Q: What does r²SCAN give for Ti₆ON₂ (space group P3̄1m)?
A: The real part of the dielectric function at 633 nm is 3.8 and the imaginary part of the dielectric function at 633 nm is 21.

Task: estimate the r²SCAN result for Ti₄Nb₃Bi (space group P4/mmm).
Answer: EFG Vzz (Ti) -2.16 ×10²¹ V/m², electric field gradient asymmetry η at the titanium nucleus 0.78, Ti NQCC (absolute value) 12.9 MHz, highest-frequency Ti NQR line 2.59 MHz, EFG Vzz (Bi) -0.35 ×10²¹ V/m² and electric field gradient asymmetry η at the bismuth nucleus 0.00

Task: estimate the r2SCAN+U shifted to the HSE06 gap result for RbMn₄(PO₄)₃ (space group Pnnm).
Answer: photon energy at which the direct absorption coefficient reaches 1 μm⁻¹ 5.76 eV, computed onset energy in excess of the band gap Eg 1.05 eV, photon energy at which the direct absorption coefficient reaches 10 μm⁻¹ 7.30 eV, optical absorption coefficient for vertical transitions at a wavelength of 589 nm 0.00 per μm and ideal solar conversion efficiency of a 0.5 micron thick PV cell without phonon-assisted absorption 0.0 %

Task: estimate the r²SCAN result for NbCoIr (space group P6₃/mmc).
Answer: average Bader volume of Nb 11.9 Å^3, average Bader volume of Co 11.6 Å^3 and average Bader volume of Ir 18.3 Å^3

Q: What does r2SCAN+rVV10 give for InBi (space group Immm)?
A: The Bi NQCC (absolute value) is 300 MHz and the highest-frequency Bi NQR line is 47.0 MHz.

Task: estimate the r2SCAN+rVV10 result for Ba₄PHS₂ (space group Imma).
Answer: electron band mass 0.57 m₀

Q: What does r²SCAN give for BaPt₃Al₅ (space group Cmcm)?
A: The volume is 19 Å3/atom.

Task: estimate the r²SCAN result for In₇Sn (space group Fm3̄m).
Answer: imaginary part of the interband dielectric function at 0.5 eV 170, imaginary part of the interband dielectric function at 0.75 eV 50, imaginary part of the interband dielectric function at 1 eV 29, imaginary part of the interband dielectric function at 1.25 eV 29, imaginary part of the interband dielectric function at 1.5 eV 34 and imaginary part of the interband dielectric function at 2 eV 16